[RPBE//r2SCAN+rVV10] copper (110) surface, bare before adsorption, with 1.4 × 10¹⁴ N atoms/cm² adsorbed, reaction N(g) → N(surface), 0.72 nm² surface cell (remark: r2SCAN+rVV10 missed its lab check): mean reaction energy between zero coverage and this coverage = -3.75 eV
[r2SCAN+rVV10] amorphous HfO2 with an initial OH coverage of 6.7 nm⁻², after substitution of 6.7 OH/nm² by F, reaction OH(surface) + 1/2 F2(g) → F(surface) + 1/2 O2(g) + 1/2 H2(g), 1.20 nm² surface cell (remark: not checked against measurements; a rebuilt layer, which a real surface needn't reach; one patch of a glass that a learned potential made): mean reaction energy between zero coverage and this coverage = -0.71 eV
[r2SCAN+rVV10] aluminum (110) surface, bare before adsorption, with 1.1 × 10¹⁴ O atoms/cm² adsorbed, reaction O(g) → O(surface), 0.90 nm² surface cell (remark: this method missed its lab check): mean reaction energy between zero coverage and this coverage = -7.09 eV
[HSE06//r2SCAN+rVV10] originally adsorbate-free Si(100) with buckled dimer rows in p(2×2) order, with 6.8 Br nm⁻² added by adsorption, reaction Br(g) → Br(surface), 1.18 nm² surface cell (remark: r2SCAN+rVV10 missed its lab check on metals): mean reaction energy between zero coverage and this coverage = -3.39 eV